compound  symmetry  case  method  remark  result
2H-WSe2  -  H-Nb pair (H_i–Nb_W), 2H polytype, at the measured lattice, charge 0, atom: Nb with 1 H at 1.98 Å, 6 Se at 2.55 to 2.59 Å and 2 W at 3.27 Å, part of the defect  PBEsol ΔSCF on r²SCAN geometries  such values missed their lab check, which had only other elements  Nb 3d XPS chemical shift vs. Nb on the W site (q = -1) 0.65 eV
short-circuited Mo(110)/wurtzite Al0.67Sc0.33N(0001)/Mo(110) capacitor  -  8 cation planes thick, ordered alloy with zigzag chains of the rarer cation, bcc Mo strained to fit the film, abrupt single-domain model, with Ta in place of the metal of the electrode's first plane at its top interface  r²SCAN+rVV10  not checked against measurements  up-minus-down polarization difference in n-type SBH, averaged over both electrodes 0.15 eV; excess energy of the P↑ state over the P↓ state 0.23 J/m²; first-order estimate of the voltage applied to the top electrode for equal stability of both polarities -0.10 V
bare amorphous Al2O3  -  recoil ejection of Al from the surface, kick along the outward normal to the Al atom, which has 4 Al-O bonds to the surface and lies 1.23 Å below the highest atom, 1.11 nm² cell at 0 K  HSE06 on r²SCAN geometries  not checked against measurements; a learned potential made the glass  unrelaxed binding energy of Al (cost of removal as a neutral atom, all atoms fixed) 15.25 eV
Ir  Fm-3m  (111) cleavage through a layer of substitutional Hf on Ir sites, 3.91 Hf per nm² or 1 per 4 primitive cells of the plane, neutral cell, cut between atomic planes 2.22 Å apart  PBEsol on rescaled r²SCAN geometries  not checked against measurements  change in rigid work of separation per Hf atom relative to the pure crystal 0.10 eV; maximum traction under rigid separation (estimated at the r2SCAN peak-traction opening) 42.7 GPa; relative change in peak traction compared with the pure crystal, estimated at the r2SCAN peak opening -4.6 %
monoclinic HfO2  -  S-Ba pair (S_O–Ba_Hf), charge +1, spin 1/2, on the O site with 3 Hf at a mean 2.08 Å, about C1 symmetry, nucleus: O with 3 Hf at 2.04 to 2.13 Å, 2.46 Å from the atom with the most spin  r²SCAN on HSE06 geometries  this charge is never the stable one; in a test radical the isotropic part was over 25% off the all-electron value  isotropic ¹⁷O hyperfine constant A_iso -33.4 MHz; anisotropic part b of the ¹⁷O hyperfine interaction (A∥ = a_iso + 2b) -16.2 MHz
amorphous Ga-Zn oxide (Ga:Zn = 1:1)  -  Ga atom (bonded to 4 O at 1.84 to 1.86 Å), defect-free, quenched sample 6  HSE06 on r²SCAN geometries  such values missed their lab check; a learned potential made the glass  ⁷¹Ga quadrupole coupling C_Q (eQV_zz/h) 13.6 MHz
outward hopping of atomic N at the Mo(100) facet  -  1.3 N atoms/nm², from its most stable site up to 2.15 Å deep to that on the surface  RPBE + harmonic transition-state theory on rescaled rev-vdW-DF2 geometries and vibrations  the same calculation in rev-vdW-DF2 missed its lab check; run without spin, though it may be magnetic  log₁₀ rate constant (s⁻¹) at 200 °C -5.9; log₁₀ rate constant (s⁻¹) at 300 °C -2.6; log₁₀ rate constant (s⁻¹) at 400 °C -0.3
quartz-type GeO2  -  vanadium interstitial, in the lowest form on its migration path  GGA-PBEsol  a rival form or path lies close; not checked against measurements  relaxation volume at charge +2, Fermi level at the top of the valence band 11.0 Å^3; relaxation volume (charge state +2, electron reservoir at the CBM) 21.0 Å^3
a-Ga2O3  -  O atom (bonded to 3 Ga at 1.82 to 1.93 Å) (the 3rd highest in coupling of 3 such), defect-free, quenched sample 5  HSE06 on r²SCAN geometries  such values missed their lab check; a learned potential made the glass  oxygen-17 quadrupolar coupling C_Q 4.64 MHz
pristine TiN(100)  -  surface Ti atom (bonded to 5 N, and to Cl of the adsorbate; level with the adsorbate-free surface's top heavy atom; one of 3 alike) beside intact adsorbed InCl3, coverage 0.86 per nm²  r²SCAN ΔSCF on r²SCAN+rVV10 geometries  its lab check passed, but had no case like this; partly dissociated, with a bond stretched by over 18%; its calibration, in a metal, may not carry over  BE(Ti 2p3/2) relative to the Fermi edge with single-line experimental calibration 455.12 eV
SiHF3(ads) → SiHF2(ads) + F(ads) on the Pt(111) surface  -  -  harmonic transition-state theory on optB88-vdW//rev-vdW-DF2  the same calculation in rev-vdW-DF2 missed its lab check on barriers; it probably has a faster way to split; DFT didn't follow the whole path  decadic logarithm of the forward rate coefficient in s⁻¹ at 200 °C -0.2; decadic logarithm of the forward rate coefficient in s⁻¹ at 300 °C 1.8; decadic logarithm of the forward rate coefficient in s⁻¹ at 400 °C 3.2; lg(k_rev/s⁻¹) at 300 °C, site-normalised, unit coverages 12.1; log10 of the reactive sticking coefficient at 300 °C -10.9
interstitial H in amorphous In-Si oxide (In:Si = 14:1)  -  152-atom sample no. 2  DD-PBE0 + transition-state theory with r²SCAN prefactors  a learned potential made the glass; the activation energy is too high, to judge by measurements on In-Ga-Zn oxides  log10(D [cm²/s]) (q = +1, T = 100 °C) -16.7; log10(D [cm²/s]) (q = +1, T = 200 °C) -13.7; log10(D [cm²/s]) (q = +1, T = 300 °C) -11.6; log10(D [cm²/s]) (q = +1, T = 400 °C) -10.2
α-cristobalite SiO2(101) with 4.9 single silanols per nm²  -  etch step (*O)SiF3 + H2O(g) + H2O(g) → *OH + H2O(g) + SiF3(OH)(g) (H2O breaking the last Si-O back bond, with a second H2O as the proton's relay; once the site has reacted with 2 HF), 1.63 nm² cell  HSE06-D3(BJ)//r²SCAN+rVV10  r2SCAN+rVV10 missed its lab check on barriers; a higher saddle may lie on the way; the saddle covers only a later part of the step  reaction barrier measured from the adsorbed initial state 1.17 eV; barrier height relative to the separated reactants -0.22 eV; maximum energy increase from any state to any later state along the reaction path, counting desorption 1.60 eV
ZrSi2  Cmcm  Fe on Si's site, the lowest of the inequivalent sites  PBEsol on r²SCAN geometries  not checked against measurements  solution energy of Fe relative to bulk Fe and bulk Si 1.24 eV
reaction Ni(tmeda)(C2H4)Cl* → Ni(tmeda)Cl* + C2H4* on Al-terminated Ni2Al3(10-11)  -  tmeda: tetramethylethylenediamine  rev-vdW-DF2  this method missed its lab check; the saddle has no imaginary mode on a rigid slab  reaction barrier measured from the adsorbed reactant 0.01 eV
amorphous oxide with a metal composition of In:Ga:Zn = 1:3:6  -  O atom (bonded to 1 Ga and 3 Zn; 3.10 Å from the defect) at an O vacancy (charge +2; the missing O was bonded to 1 Ga and 2 Zn; nearest metals Zn at 2.3 Å, Zn at 2.4 Å, Ga at 2.5 Å, Zn at 2.9 Å and Ga at 3.0 Å)  LAK on r²SCAN geometries  such values missed their lab check; a learned potential made the glass  oxygen-17 quadrupolar coupling C_Q -2.21 MHz
Si-O scission in Si(C6H5)(OH)2-OSiH3 by H3O⁺-mediated hydrolysis in water, modelling a low-k film or a silane-derived monolayer  -  3 further explicit waters, etchant at 1 mol/L, an alternative to the lowest path found, direct path with no adduct  r²SCAN-D4/SMD//B3LYP-D4  this method missed its lab check; probably too high, as the hydronium must stay beside the bond  Gibbs free energy barrier at 25 °C (largest rise from the reactants or any preceding minimum) 86.6 kJ/mol
zincblende ZnS  F-43m  Si substitutional on S (Si_S)  r²SCAN with HSE06 band edges  an unsure finite-size correction; may be too deep; the host's gap may be too narrow  transition level ε(+4/+2) measured from the VBM 0.55 eV; transition level ε(+4/+2) measured down from the CBM 2.83 eV
ZnTe  F-43m  Sn substitutional on Zn (Sn_Zn), in its lowest form at each charge  r²SCAN  not checked against measurements  principal value of the isotropic elastic dipole tensor, P, for q = 0 (positive = expansive) 9.0 eV
SiC  P63mc  Sc substituting for Si at the C-core basal-plane 90° Shockley partial, 4H polytype, Burgers vector 1/3⟨1-100⟩, line along ⟨11-20⟩, glide plane (0001), core structure: glide set, with the single-period reconstruction, one defect per 12.3 Å of line  r²SCAN  this method missed its lab check in Si  defect–dislocation interaction energy, attraction counted as positive, Fermi energy 0.51 eV above the valence band edge 1.64 eV; defect–dislocation interaction energy, attraction counted as positive, Fermi energy 2.07 eV above the valence band edge 1.17 eV
the aqueous cleavage of the Si-O bond of Si(CH2CH2CF3)(OH)2-OSiH3 (a cluster model of a low-k film or a silane's monolayer) by HF  -  3 further explicit waters, etchant at 1 mol/L, associative path  B3LYP-D4/C-PCM  this method missed its lab check  Gibbs energy change at 25 °C on going from the structure at the foot of the ωB97M-V barrier to the one at its top 69.3 kJ/mol
orthorhombic PbZrO3  -  Mn interstitial (Mn_i)  r²SCAN  -  distance between Mn and its nearest neighbor O in the -4 charge state 1.99 Å; distance between Mn and its nearest neighbor O in the -5 charge state 1.96 Å
Mn substituting for Al at the Σ9 (221)[1-10] symmetric tilt grain boundary in CsCl-type NiAl  -  4.06 solute atoms per nm²  r²SCAN + Landauer transport  this method missed its lab check on pure metals' clean boundaries; a lower structure may exist; the functionals differ widely on the added resistance; what a magnetic solute adds depends strongly on the functional; may not be converged  RA of the spin-up channel alone 2.29 fΩ m²; spin-resolved specific resistance (spin down) 2.48 fΩ m²
solid Ba(C11H14F6NO3)2 (C11H14F6NO3 has SMILES CCOCCOCCN=C(C=C([O-])C(F)(F)F)C(F)(F)F)  -  molecular crystal, space group P21, 4 formula units per primitive cell  r²SCAN+rVV10//rev-vdW-DF2  the same calculation in rev-vdW-DF2 missed its lab check on differences between like compounds  static sublimation energy without vibrational contributions 209.7 kJ/mol; enthalpy of sublimation at 298 K, estimated as the static sublimation energy minus 2RT 204.7 kJ/mol